Computed values

- Heusler TiCu₂Al, Ga_Ti defect, site fraction 1/8: HSE06 ΔE_sub 1.1 eV
- Pt₅S₄Se₃Te₃ [P3m1, #156]: HSEsol density of states within about 0.4 eV of the Fermi energy 0.155 states/eV per atom
- rubidium sodium gold antimonide (Rb₃Na₂AuSb₂) [R-3m, #166]: r²SCAN effective mass of electrons 0.20 m0
- intermetallic MgFeRhPt [F-43m, #216]: PBEsol+DMFT computed band-gap energy 0.0 eV